{"compound": "Ruddlesden-Popper Ba2SnO4", "method": "DFT-HSE06", "formation energy [eV/atom]": -2.4}
{"compound": "AgBiP2Se6", "space_group": "R-3, No. 148", "method": "DFT-r2SCAN", "formation energy [eV/atom]": -0.2}
{"compound": "Tl2AuBr3", "space_group": "R-3, No. 148", "method": "r2SCAN+rVV10", "formation energy [eV/atom]": -0.6}
{"compound": "LaCo2Ge2", "space_group": "I4/mmm, No. 139", "method": "DFT-PBE", "formation energy [eV/atom]": -0.6}
{"compound": "K3PdP2I", "space_group": "P21/m, No. 11", "method": "r2SCAN+rVV10", "formation energy [eV/atom]": -0.9}
{"compound": "CaCO2(SO4)", "space_group": "C2, No. 5", "method": "DFT-HSE06", "formation energy [eV/atom]": -1.9}
{"compound": "Fe3Co2Ga", "space_group": "P4mm", "method": "DFT-r2SCAN", "formation energy [eV/atom]": -0.2}
{"compound": "KIrCl2F4", "space_group": "C2/c, No. 15", "method": "DFT-r2SCAN", "formation energy [eV/atom]": -1.7}
{"compound": "cubic perovskite PbTiO3", "method": "DFT-PBE", "formation energy [eV/atom]": -2.3, "experiment": "PbTiO3 (macedonite, P4mm): formation enthalpy -1198.7 kJ/mol (298.15 K)"}
{"compound": "Cu2B3PS4", "space_group": "I-4m2", "method": "DFT-PBE", "formation energy [eV/atom]": -0.3}
{"compound": "SnAs2O7", "space_group": "P212121", "method": "r2SCANh", "formation energy [eV/atom]": -1.4}
{"compound": "Yb3O4Cl", "space_group": "P4/mmm", "method": "DFT-r2SCAN", "formation energy [eV/atom]": -3.1}
{"compound": "Sc(OH)2Br", "space_group": "P63/mmc, No. 194", "method": "r2SCAN+rVV10", "formation energy [eV/atom]": -2.0}
{"compound": "cinnabar-type HgTe", "method": "DFT-PBE", "formation energy [eV/atom]": -0.1, "experiment": "HgTe (F-43m): formation enthalpy -7.6 kcal/mol (298 K)"}
{"compound": "MnMoBr4", "space_group": "P-42c, No. 112", "method": "r2SCAN+U+rVV10", "formation energy [eV/atom]": -0.9}
{"compound": "KLa2TaO6", "space_group": "P21/c, No. 14", "method": "DFT-PBE", "formation energy [eV/atom]": -3.0}
{"compound": "Ba3In2Sn2", "space_group": "Pmma, No. 51", "method": "DFT-r2SCAN", "formation energy [eV/atom]": -0.7}
{"compound": "Th2MnAs2O2", "space_group": "P-4m2, No. 115", "method": "DFT-r2SCAN", "formation energy [eV/atom]": -2.4}
{"compound": "Cs3Ti4F16", "space_group": "C2/m", "method": "DFT-r2SCAN", "formation energy [eV/atom]": -3.5}
{"compound": "CoZr2NbS6", "space_group": "P6322, No. 182", "method": "DFT-r2SCAN", "formation energy [eV/atom]": -1.4}
{"compound": "TbAuZn", "space_group": "Pnma, No. 62", "method": "DFT-PBE", "formation energy [eV/atom]": -0.7}
{"compound": "RbCu(SO4)2", "space_group": "P321, No. 150", "method": "DFT-r2SCAN", "formation energy [eV/atom]": -1.4}
{"compound": "TlMo3Se3", "space_group": "P63/m", "method": "DFT-r2SCAN", "formation energy [eV/atom]": -0.6}
{"compound": "Cr5B3", "space_group": "I4/mcm, No. 140", "method": "DFT-r2SCAN", "formation energy [eV/atom]": -0.3, "experiment": "formation enthalpy -248.9 kJ/mol (tetragonal, 298 K)"}
{"compound": "Sm3InC", "space_group": "Pm-3m, No. 221", "method": "DFT-r2SCAN", "formation energy [eV/atom]": -0.5}
{"compound": "Na6Si2O7", "space_group": "P1, No. 1", "method": "DFT-r2SCAN", "formation energy [eV/atom]": -2.4, "experiment": "Na6Si2O7 (phase not stated): formation enthalpy -3632 kJ/mol (298 K)"}
{"compound": "U2W3Si4", "space_group": "P21/c, No. 14", "method": "DFT-r2SCAN", "formation energy [eV/atom]": -0.3}
{"compound": "Lu3AlO6", "space_group": "Cmc21, No. 36", "method": "DFT-HSE06", "formation energy [eV/atom]": -3.5}
{"compound": "Rb2NaSbBr6", "space_group": "Fm-3m", "method": "HSEsol", "formation energy [eV/atom]": -1.4}
{"compound": "Tl2SeCl4", "space_group": "P4/mmm, No. 123", "method": "r2SCAN+rVV10", "formation energy [eV/atom]": -0.8}
{"compound": "ordered Mg1.5Hg0.5Au", "space_group": "P4/mmm, No. 123", "method": "DFT-r2SCAN", "formation energy [eV/atom]": -0.5}
{"compound": "AlTi3N5", "space_group": "Cm, No. 8", "method": "DFT-r2SCAN", "formation energy [eV/atom]": -1.6}